DFT results

- water-induced splitting of the Si–N linkage of Si(NH₂)F₂-NHSiH₃ (a molecular model of silicon nitride) in aqueous media, +3 explicit H2O, pure H2O, associative: r2SCAN-D4/SMD//B3LYP-D4 (remark: this method missed its lab check; probably overstates the barrier, as another protonated group would leave first; another path, with a much lower barrier, may be taken instead; ωB97M-V's Si-N barriers are far below those from measured etch rates) Gibbs energy of activation at 25 °C taken as the largest increase from the reactants or any preceding minimum 46.0 kJ/mol, common logarithm of the transition-state theory (TST) rate per bond per second in pure water at 25 °C 4.7
- silicon nitride wet-etch step in which water, aided by NH₃, cleaves the Si-N bond of the model cluster Si(NHSiH₃)₂(OH)-NHSiH₃ in aqueous solution, associative alternative to the lowest reaction path identified, at 1 M etchant with 3 more explicit waters: PBE0-D3(BJ)/SMD//B3LYP-D4 (remark: this method missed its lab check; ωB97M-V's Si-N barriers are far below those from measured etch rates) Gibbs energy of activation at 25 °C taken as the largest increase from the reactants or any preceding minimum 67.2 kJ/mol
- oxidation of the Ge–Ge bond in the germanium cluster model GeH₂(OH)–GeH₃ by HO₂⁻ in aqueous solution, 3 additional explicit water molecules, 1 M etchant, stepwise oxidation, alternative to the lowest pathway found: r2SCAN-D4/SMD//B3LYP-D4 (remark: this method missed its lab check; rough, as a constrained structure stands in for a saddle; ωB97M-V's barriers for Ge and SiGe are far above those from measured etch rates) Gibbs energy of activation at 25 °C taken as the largest increase from the reactants or any preceding minimum 43.2 kJ/mol
- the aqueous cleavage of the Ge-Si bond of GeHF2-SiH3 (a cluster model of SiGe) by water, 3 further explicit waters, in pure water, an alternative to the lowest path found, associative path: r2SCAN-D4/SMD//B3LYP-D4 (remark: this method missed its lab check; rough, as a constrained structure stands in for a saddle; ωB97M-V's barriers for Ge and SiGe are far above those from measured etch rates) Gibbs energy of activation at 25 °C taken as the largest increase from the reactants or any preceding minimum 162.3 kJ/mol
- Si-Si cleavage by OH⁻(aq) in SiGeSn modeled as the Si(SiH₃)(SnH₃)(OH)-SiH₃ cluster, associative pathway, 3 additional explicit waters, etchant concentration 1 mol/L: r2SCAN-D4/SMD//B3LYP-D4 (remark: this method missed its lab check) Gibbs energy of activation at 25 °C taken as the largest increase from the reactants or any preceding minimum 52.8 kJ/mol, lg(k/s⁻¹) per bond from Eyring theory at 25 °C and c(etchant) = 1 mol/L 3.5
- cleavage of the In–O bond by HF in water for the InF₂(H₂O)-OIn(OH)₂(H₂O) cluster model of In₂O₃, 3 extra explicit H2O, [etchant] = 1 M, incoming ligand coordinates to the metal first: PBE0-D3(BJ)/SMD//B3LYP-D4 (remark: this method missed its lab check; the metal has fewer neighbors than in many solids, so may react far more easily than its film; the metal may hold too few waters; ωB97M-V's barriers on metals are below measured ones; forms with a further bridge, which can be much lower, were left out) Gibbs energy of activation at 25 °C taken as the largest increase from the reactants or any preceding minimum 42.8 kJ/mol, lg(k/s⁻¹) per bond from Eyring theory at 25 °C and c(etchant) = 1 mol/L 5.3
- the aqueous cleavage of the Si-H bond of Si(BH3⁻)(SiH3)(OH)-H (a cluster model of silicon with boron) by OH⁻, 3 further explicit waters, etchant at 1 mol/L, associative path: r2SCAN-D4/SMD//B3LYP-D4 (remark: this method missed its lab check; continuum solvation is poor at so high a charge) Gibbs energy of activation at 25 °C taken as the largest increase from the reactants or any preceding minimum 71.6 kJ/mol, lg(k/s⁻¹) per bond from Eyring theory at 25 °C and c(etchant) = 1 mol/L 0.3
- breaking of the Ge–O bond in the GeO₂ model compound Ge(OH)₃-OGe(OH)₃ by the HO₂⁻ ion (its O–O bond remaining unbroken) under aqueous conditions, associative pathway, 3 additional explicit waters, etchant concentration 1 mol/L: ωB97M-V/SMD//B3LYP-D4 (remark: this method missed its lab check) Gibbs energy of activation at 25 °C taken as the largest increase from the reactants or any preceding minimum 46.1 kJ/mol, lg(k/s⁻¹) per bond from Eyring theory at 25 °C and c(etchant) = 1 mol/L 4.7
- breaking of the Si–N bond by aqueous HF plus H₃O⁺ in a Si(NHSiH₃)(OSiH₃)(OH)-NHSiH₃ cluster representing silicon oxynitride, extra explicit H2O: 3, etchant: 1 mol/L, preassociated, mechanism: associative, path: alternative to lowest found: ωB97M-V/SMD//B3LYP-D4 (remark: this method missed its lab check; rough, as a constrained structure stands in for a saddle; ωB97M-V's Si-N barriers are far below those from measured etch rates) Gibbs energy of activation at 25 °C taken as the largest increase from the reactants or any preceding minimum 28.8 kJ/mol
- aqueous cleavage of the Ge-Ge bond of GeH2(GeH3)-GeH3 (a cluster model of germanium) by two HF, 3 additional explicit water molecules, 1 M preassociated etchant, direct pathway without adduct formation: PBE0-D3(BJ)/SMD//B3LYP-D4 (remark: this method missed its lab check; ωB97M-V's barriers for Ge and SiGe are far above those from measured etch rates) Gibbs energy of activation at 25 °C taken as the largest increase from the reactants or any preceding minimum 166.8 kJ/mol, log10 of the Eyring rate constant per bond (s⁻¹) at 25 °C and 1 M preassociated etchant -16.4
- Si-H bond cleavage in Si(SiH₃)₂(OH)-H (Si cluster model) by aqueous F⁻, associative pathway, 3 additional explicit waters, etchant concentration 1 mol/L: DLPNO-CCSD(T)/CBS//B3LYP-D4 plus ωB97M-V/SMD solvation (remark: this method missed its lab check) Gibbs energy of activation at 25 °C taken as the largest increase from the reactants or any preceding minimum 94.1 kJ/mol, lg(k/s⁻¹) per bond from Eyring theory at 25 °C and c(etchant) = 1 mol/L -3.7
- aqueous Si–O cleavage reaction between NH₂OH (reacting at its O site) and Si(OH)₃-OSiH₃ (a molecular model of SiO₂), associative alternative to the lowest reaction path identified, at 1 M etchant with 3 more explicit waters: PBE0-D3(BJ)/SMD//B3LYP-D4 (remark: this method missed its lab check) Gibbs energy of activation at 25 °C taken as the largest increase from the reactants or any preceding minimum 84.7 kJ/mol
- the aqueous cleavage of the Si-O bond of Si(OSiH3)2F-OSiH3 (a cluster model of SiO2) by H2F3⁻, 3 further explicit waters, etchant at 1 mol/L, an alternative to the lowest path found, associative path: r2SCAN-D4/SMD//B3LYP-D4 (remark: this method missed its lab check) Gibbs energy of activation at 25 °C taken as the largest increase from the reactants or any preceding minimum 47.8 kJ/mol
- aqueous-phase reaction in which H₂O₂ oxidizes the Ge-H bond of a GeH(SiH₃)F-H cluster used to model SiGe, concerted oxidation pathway, an alternative to the lowest one located, 3 additional explicit waters, etchant concentration 1 mol/L: PBE0-D3(BJ)/SMD//B3LYP-D4 (remark: this method missed its lab check; ωB97M-V's barriers for Ge and SiGe are far above those from measured etch rates) Gibbs energy of activation at 25 °C taken as the largest increase from the reactants or any preceding minimum 134.6 kJ/mol
- aqueous cleavage of the Si-C bond of Si(OH)3-CH=CH2 (a cluster model of a low-k film, as made or after a plasma) by water, 3 additional explicit water molecules, pure water, direct pathway without an adduct, not the lowest path found: LC-ωPBE-D3(BJ)/SMD//B3LYP-D4 (remark: this method missed its lab check) Gibbs energy of activation at 25 °C taken as the largest increase from the reactants or any preceding minimum 174.2 kJ/mol
- cleavage of the Ge–Si bond by HF in water for the GeF₃-SiH₃ cluster model of SiGe, associative pathway, 3 additional explicit waters, etchant concentration 1 mol/L: ωB97M-V/SMD//B3LYP-D4 (remark: this method missed its lab check; ωB97M-V's barriers for Ge and SiGe are far above those from measured etch rates) Gibbs energy of activation at 25 °C taken as the largest increase from the reactants or any preceding minimum 180.7 kJ/mol, lg(k/s⁻¹) per bond from Eyring theory at 25 °C and c(etchant) = 1 mol/L -18.9, log10 of the dilute-limit bimolecular TST rate constant per bond in M⁻¹ s⁻¹ at 25 °C -18.9